Calculated properties

When H2O on a Si(100)-(2×1) slab whose dimer atoms each carry one Cl (intact molecule, surface coverage 0.85 nm^-2) is calculated with CCSD(T)-corrected RPA+rSE//r²SCAN+rVV10 (remark: not checked against measurements), the adsorption energy (negative if bound) is -0.32 eV.

When Pt(acac)2 adsorbed on the Pt(111) surface (acac: acetylacetonate) is calculated with RPBE//rev-vdW-DF2 (remark: the same calculation in rev-vdW-DF2 missed its lab check), the adsorption energy E_ads (negative = bound) is 0.64 eV and the energy of formation from Pt(s), CH4(g), H2O(g) and H2(g) is 14.40 eV.

We ran rev-vdW-DF2//r²SCAN+rVV10 on α-cristobalite SiO2(101) (4.9 single silanols per nm²) with adsorbed CF3COOH (intact molecule, surface coverage 0.61 nm^-2) (remark: the same calculation in r2SCAN+rVV10 missed its lab check) and found that its adsorption energy (negative if bound) is -0.82 eV.

When AlCl3 on an otherwise clean Mo(110) surface (intact molecule, surface coverage 0.89 nm^-2) is calculated with vdW-DF2 (remark: the same calculation in r2SCAN+rVV10 missed its lab check; counts from the monomer, though the vapour can be largely dimers; at best metastable, as a reacted form is lower in r2SCAN+rVV10), the adsorption energy (negative if bound) is -1.75 eV.

When Ti(NMe2)4 adsorbed on Ru(0001), with a quarter layer of O in hcp hollows (2×2) (intact molecule, surface coverage 0.99 nm^-2) is calculated with rev-vdW-DF2 (remark: not checked against measurements), the adsorption energy (negative if bound) is -1.96 eV.

We ran rev-vdW-DF2 on IrCp(CO)2 adsorbed on Si-terminated IrSi(011) (axes b < a < c) (remark: this method missed its lab check) and found that its adsorption energy E_ads (negative = bound) is -2.23 eV and its energy of formation from Ir(s), CH4(g), H2O(g) and H2(g) is 8.10 eV.

We ran r²SCAN+rVV10 on Co(CO)3(NO) adsorbed on bare Ge(100), with buckled dimers (p(2×2)) (coverage 0.78 per nm², intact) (remark: this method missed its lab check) and found that its adsorption energy (negative if bound) is -1.09 eV.

When TaF3 adsorbed on the Si-terminated TaSi2(10-12) surface is calculated with optB88-vdW//rev-vdW-DF2 (remark: the same calculation in rev-vdW-DF2 missed its lab check; some starts fell apart, so it may be short-lived), the adsorption energy E_ads (negative = bound) is -3.03 eV and the E_form (ref. Ta(s), HF(g), H2(g)) is -3.99 eV.

We ran r²SCAN+rVV10 on Sr(C5Me5)2 adsorbed on hydroxylated α-Al2O3(0001), with 15.3 bridging OH per nm² (intact molecule, surface coverage 0.73 nm^-2) (remark: not checked against measurements) and found that its adsorption energy (negative if bound) is -1.19 eV.

When pyridine adsorbed on bare bixbyite Y2O3(111) (coverage 0.52 per nm², intact) is calculated with RPBE-D3//r²SCAN+rVV10, the adsorption energy (negative if bound) is -1.15 eV.

When Ru(EtCp)2 adsorbed on chlorinated monoclinic HfO2(-111), with 2.3 terminal Cl and 6.9 bridging Cl per nm² (intact molecule, surface coverage 0.76 nm^-2) is calculated with ωB97M-V//r²SCAN+rVV10 (remark: not checked against measurements), the adsorption energy (negative if bound) is -0.80 eV.

We ran r²SCAN+rVV10 in VASP on SiCl4 on the (001) face of fluorinated monoclinic ZrO2 with 7.5 bridging F/nm² (intact molecule, surface coverage 0.93 nm^-2) (remark: not checked against measurements; at best metastable, as a reacted form is lower in r2SCAN+rVV10) and found that its adsorption energy (negative if bound) is -0.56 eV.

We ran rev-vdW-DF2//r²SCAN+rVV10 on SiMe4 adsorbed on β-Si3N4(0001) with 6.0 OH and 6.0 NH per nm² (intact molecule, surface coverage 0.67 nm^-2) (remark: not checked against measurements; the surface is metastable, as it has a lower form) and found that its adsorption energy (negative if bound) is -0.31 eV.

We ran r²SCAN+rVV10//rev-vdW-DF2 on H2O adsorbed on the Si-terminated CoSi2(111) surface (remark: the same calculation in rev-vdW-DF2 missed its lab check) and found that its adsorption energy E_ads (negative = bound) is -0.46 eV.

When TaCl5 on an a-InGaZnO4 surface with an OH density of 6.9 nm⁻² (intact molecule, surface coverage 0.86 nm^-2) is calculated with ωB97M-V//r²SCAN+rVV10 (remark: not checked against measurements; one small patch, and a learned potential made the glass; the surface is metastable, as it has a lower form; at best metastable, as a reacted form is lower in r2SCAN+rVV10; a bond of the surface opens), the adsorption energy (negative if bound) is -2.91 eV.

When TaCl5 adsorbed on bare W(110) (coverage 0.88 per nm², intact) is calculated with r²SCAN+rVV10 (remark: this method missed its lab check; partly dissociated, with a bond stretched by over 18%; at best metastable, as a reacted form is lower in r2SCAN+rVV10), the adsorption energy (negative if bound) is -4.36 eV.

We ran r²SCAN+rVV10 on S-adsorbed freestanding monolayer MoS2 (θ = 0.72 nm⁻²) (remark: not checked against measurements) and found that its adsorption energy (negative if bound) is -2.02 eV.

When AlH(N(CH3)2)2 adsorbed on Al-terminated θ-CuAl2(001) is calculated with optB88-vdW//rev-vdW-DF2 (remark: the same calculation in rev-vdW-DF2 missed its lab check), the adsorption energy E_ads (negative = bound) is -2.74 eV and the energy of formation from Al(s), CH4(g), NH3(g) and H2(g) is 0.64 eV.

We ran r²SCAN+rVV10//rev-vdW-DF2 on RuO2 adsorbed on Ru/Si-terminated CsCl-type RuSi(110) (remark: the same calculation in rev-vdW-DF2 missed its lab check; the surface itself rearranges) and found that its adsorption energy E_ads (negative = bound) is -5.26 eV and its E_form (ref. Ru(s), H2O(g), H2(g)) is 1.24 eV.

We ran r²SCAN+rVV10 on Ti(OiPr)4 adsorbed on bare anatase TiO2(101) (intact molecule, surface coverage 0.52 nm^-2) (remark: not checked against measurements; at best metastable, as a reacted form is lower in r2SCAN+rVV10) and found that its adsorption energy (negative if bound) is -2.65 eV.

We ran vdW-DF2 on Mo(NMe2)4 adsorbed on bare TiN(100) (intact molecule, surface coverage 0.86 nm^-2) (remark: the same calculation in r2SCAN+rVV10 missed its lab check) and found that its adsorption energy (negative if bound) is -1.98 eV.

We ran optB88-vdW//rev-vdW-DF2 on CH3Br adsorbed on Si-terminated Mo3Si(110) (remark: the same calculation in rev-vdW-DF2 missed its lab check) and found that its adsorption energy E_ads (negative = bound) is -0.62 eV and its ΔE_form with CH4, HBr and H2 gases as the energy reference is 0.11 eV.

When AlH3(NMe3) adsorbed on bare RuAl(110) (intact molecule, surface coverage 1.00 nm^-2) is calculated with r²SCAN+rVV10 (remark: this method missed its lab check; partly dissociated, with a bond stretched by over 18%), the adsorption energy (negative if bound) is -4.13 eV.

We ran ωB97M-V//r²SCAN+rVV10 on SiCl4 on pristine hexagonal wurtzite ZnO(10-10) (intact molecule, surface coverage 0.75 nm^-2) (remark: not checked against measurements; at best metastable, as a reacted form is lower in r2SCAN+rVV10) and found that its adsorption energy (negative if bound) is -0.70 eV.

When SiCl3CH3 adsorbed on Si-terminated C49-TiSi2(021) (axes a < c < b) is calculated with r²SCAN+rVV10//rev-vdW-DF2 (remark: the same calculation in rev-vdW-DF2 missed its lab check), the adsorption energy E_ads (negative = bound) is -0.39 eV and the energy of formation from CH4(g), SiH4(g), HCl(g) and H2(g) is -2.88 eV.

When C2H4 on Si-terminated tetragonal WSi2(112) is calculated with rev-vdW-DF2 (remark: this method missed its lab check), the adsorption energy E_ads (negative = bound) is -1.39 eV and the formation energy relative to CH4(g) and H2(g) is 0.96 eV.

We ran r²SCAN+rVV10 on OH adsorbed on GaN(0001), with OH on three in four of the top Ga atoms and H2O on the rest (intact molecule, surface coverage 0.95 nm^-2) (remark: not checked against measurements; a self-trapped state could be lower; the gap nearly closes, so it's sensitive to the cell and method; the slab has an unscreened polarization field; the surface is metastable, as it has a lower form; at best metastable, as a reacted form is lower in r2SCAN+rVV10; a bond of the surface opens) and found that its adsorption energy (negative if bound) is -0.68 eV.

When CH3 adsorbed on Ir(211) is calculated with RPBE//rev-vdW-DF2 (remark: the same calculation in rev-vdW-DF2 missed its lab check), the adsorption energy E_ads (negative = bound) is -2.18 eV and the formation energy relative to CH4(g) and H2(g) is 0.19 eV.